Calculated properties

Li2RhH3 (space group Immm) was studied in linear response in r2SCAN, where its electron-phonon coupling λ in r2SCAN equals 0.39.

Li2BaCd2Ge2 (space group R-3m) was studied in linear response in r2SCAN, where its electron-phonon coupling λ in r2SCAN equals 0.34.

Th2In (space group I4/mcm) was studied in linear response in r2SCAN, where its electron-phonon coupling λ in r2SCAN equals 0.42.

Ra3Au2 (space group P4/mbm) was studied in linear response in r2SCAN, where its electron-phonon coupling λ in r2SCAN equals 0.22.

Mg3Ti2B10 (space group P6/mmm) was studied in linear response in r2SCAN, where its electron-phonon coupling λ in r2SCAN equals 0.43.

Within linear response in r2SCAN, Pd3Cd (space group I4/mmm) is found to have an electron-phonon coupling λ in r2SCAN of 0.16.

Within linear response in r2SCAN, rocksalt SnP (space group Fm-3m) is found to have an electron-phonon coupling λ in r2SCAN of 0.56.

Within linear response in r2SCAN, LiOs2Be7Si2 (space group P3m1) is found to have an electron-phonon coupling λ in r2SCAN of 0.56.

NaSn2 (space group P6/mmm) was studied in linear response in r2SCAN, where its electron-phonon coupling λ in r2SCAN equals 0.90.

RbNb4O5F (space group P4/mmm) was studied in linear response in r2SCAN, where its electron-phonon coupling λ in r2SCAN equals 0.22.

Within linear response in r2SCAN, Y3Sc6Tl2PbC3 (space group P-3m1) is found to have an electron-phonon coupling λ in r2SCAN of 0.12.

Within linear response in r2SCAN, RaAcPt2 (space group P21/m) is found to have an electron-phonon coupling λ in r2SCAN of 0.27.

Ta3GaB4 (space group P-6m2) was studied in linear response in r2SCAN, where its electron-phonon coupling λ in r2SCAN equals 0.44.

Within linear response in r2SCAN, HfAs (space group P63/mmc) is found to have an electron-phonon coupling λ in r2SCAN of 0.40.

Within linear response in r2SCAN, Pd2PtTl (space group I4/mmm) is found to have an electron-phonon coupling λ in r2SCAN of 0.16.

Within linear response in r2SCAN, Li5MgSi2 (space group P-4m2) is found to have an electron-phonon coupling λ in r2SCAN of 0.28.

YNiAsO (space group P4/nmm) was studied in linear response in r2SCAN, where its electron-phonon coupling λ in r2SCAN equals 0.62.

Ra7BaPt (space group I4mm) was studied in linear response in r2SCAN, where its electron-phonon coupling λ in r2SCAN equals 0.13.

D022 TaPd3 (space group I4/mmm) was studied in linear response in r2SCAN, where its electron-phonon coupling λ in r2SCAN equals 0.18.

SrRhH3 (space group Pm-3m) was studied in linear response in r2SCAN, where its electron-phonon coupling λ in r2SCAN equals 0.22.

Rb2Nb4O5F2 (space group I4/mmm) was studied in linear response in r2SCAN, where its electron-phonon coupling λ in r2SCAN equals 0.22.

Within linear response in r2SCAN, LaAgBi2 (space group P4/nmm) is found to have an electron-phonon coupling λ in r2SCAN of 0.42.

Within linear response in r2SCAN, BaSr (space group Pm-3m) is found to have an electron-phonon coupling λ in r2SCAN of 0.23.

Within linear response in r2SCAN, Mg2PtCu (space group Fm-3m) is found to have an electron-phonon coupling λ in r2SCAN of 0.30.

Within linear response in r2SCAN, rock-salt TiN (space group Fm-3m) is found to have an electron-phonon coupling λ in r2SCAN of 0.75.

SrAuAl (space group Pnma) was studied in linear response in r2SCAN, where its electron-phonon coupling λ in r2SCAN equals 0.34.

Ti3GeC2 (space group P63/mmc) was studied in linear response in r2SCAN, where its electron-phonon coupling λ in r2SCAN equals 0.27.

Within linear response in r2SCAN, ScAl2B4 (space group Immm) is found to have an electron-phonon coupling λ in r2SCAN of 0.18.

Within linear response in r2SCAN, Pd2AgAu (space group I4/mmm) is found to have an electron-phonon coupling λ in r2SCAN of 0.14.

Within linear response in r2SCAN, Ba2SrCa (space group Fm-3m) is found to have an electron-phonon coupling λ in r2SCAN of 0.40.

Within linear response in r2SCAN, PbThSe (space group P4/nmm) is found to have an electron-phonon coupling λ in r2SCAN of 0.22.

TcBe2 (space group Fd-3m) was studied in linear response in r2SCAN, where its electron-phonon coupling λ in r2SCAN equals 0.48.